| compound | space group | case | method | remark | result |
|---|---|---|---|---|---|
| CaPdTe | P-6m2, no. 187 | keeping the SrPdTe lattice | r²SCAN | doubtful | 300 K lattice-scattering resistivity in the basal plane 179.1 μΩ·cm; phonon contribution to the c-axis resistivity at room temperature 239.8 μΩ·cm; λ 0.390; 300 K electron mean free path 5.463 nm |
| Cu₃MoTi₄ | P4/mmm, no. 123 | - | HSE12s | - | density of states within about 0.2 eV of the Fermi energy 0.611 states/eV per atom; DOS spin polarization near EF 4.07 %; largest single-site spin moment (m_max) 1.011 μ_B |
| TiMo2VSi4 | Pmm2 | - | r²SCAN | - | volume per atom 14.1 Å³ per atom |
| Pb2Sb2O4BrCl | Amm2 | - | r²SCAN | - | electron effective mass 0.33 m_e |
| CuGaY₂ | Fm-3m, no. 225 | - | GGA-PBEsol | - | single-crystal elastic constant C44 43.52 GPa; νH 0.290; longitudinal wave velocity of the polycrystalline aggregate 4.514 km s⁻¹; aggregate shear-wave velocity VS 2.454 km s⁻¹; Debye temperature from elastic constants 294.2 K |
| CdNbNi2 | P4/mmm | on the lattice of CdNbPt2 | HSE | - | theoretical VBM–CBM gap 0.00 eV |
| chalcopyrite As₂MgSi | I-42d, no. 122 | under biaxial strain of +0.8% in the (100) plane | PET-OMAD-S+D3(BJ) (machine-learned potential) | - | elastic strain energy 0.750 meV per atom; average in-plane normal stress (+ tensile, − compressive) 0.638 GPa |
| Sc2Ni2Ge | Immm | - | GGA-PBEsol | without LO-TO splitting | ω_max(Γ) 278 cm⁻¹ |
| La₂NiZn | Amm2, no. 38 | under biaxial strain of +1.5% in the (001) plane | HSE | - | theoretical VBM–CBM gap 0.00 eV |
| AlAu₂InSe₄ | I-4, no. 82 | keeping the Ag₂InAlSe₄ lattice | r²SCAN | - | average nearest-neighbour interatomic distance 2.502 Å; mean Au-site bond distance (CN = 4) 2.637 Å |
| IrRuW₂ | P4/mmm, no. 123 | - | GGA-PBEsol | - | formation enthalpy -0.12 eV atom⁻¹ |
| LuFClI | R3m | on the lattice of LaFClI | SevenNet-l3i5+D3(BJ) (machine-learned potential) | - | frequency of the lowest Γ-point optical mode (negative values denote imaginary frequencies) -27.25 cm⁻¹ |
| Au₅Mn | P-62m, no. 189 | at 3 GPa | TM | - | net spin moment 0.71 Bohr magnetons per atom |
| cubic F₆MnZr | Fm-3m, no. 225 | under biaxial strain of +0.5% in the (001) plane | r2SCAN+rVV10 | - | volume per atom 17.4 Å³ per atom |
| Ca₂CdMg₃Sb₄ | Cm, no. 8 | - | DFT-LDA | - | direction-averaged hole mass mh (harmonic mean) 0.191 m_e; energy relative to the composition-weighted average of CaMg₂Sb₂ and CaCd₂Sb₂ in their P-3m1 forms -5.346 meV per atom |
| AlGa₂Te₃ | C2/m, no. 12 | -2.4% strain applied along the [010] axis | r2SCAN0 | - | theoretical minimum direct energy gap 2.978 eV |
| MoNi₄ | I4/m, no. 87 | under biaxial strain of +3% in the (001) plane | r²SCAN | - | frequency of the lowest Γ-point optical mode (negative values denote imaginary frequencies) 194.3 cm⁻¹ |
| Al5P3AsSb | R3m | - | HSE | - | theoretical VBM–CBM gap 0.69 eV |
| PbSSeSn₂Te | I4mm, no. 107 | - | r²SCAN | - | formation enthalpy -0.42 eV atom⁻¹ |
| BaO₃Sb | R-3, no. 148 | - | HSE | - | volume per atom 15.2 Å³ per atom |
| S₄Te₃Y₄ | C2/m, no. 12 | shear strain of +2.4% between the [100] and [010] directions | GGA-PBEsol | - | theoretical VBM–CBM gap 1.30 eV |
| Nb₂O₇Pb₂ | Cmc2₁, no. 36 | - | HISS | doubtful | electron effective mass 1.15 m_e |
| CaRh2GaSi | I4mm | - | HSE | - | single-crystal elastic constant C33 150.1 GPa; single-crystal elastic constant C44 54.23 GPa; νH 0.269; longitudinal wave velocity of the polycrystalline aggregate 5.362 km s⁻¹; aggregate shear-wave velocity VS 3.015 km s⁻¹; Debye temperature from elastic constants 385.5 K |
| Fe₂INaO₆ | R3, no. 146 | - | HSE | without LO-TO splitting | ω_max(Γ) 725 cm⁻¹ |